When CoRuScP2 (No. 119) is calculated with MS1, the calculated band-gap energy is 0.00 eV.
When Ga2CuAgTe3S (No. 8) (+3% biaxial strain in the (001) plane, other dimensions held) is calculated with HISS, the calculated band-gap energy is 0.76 eV.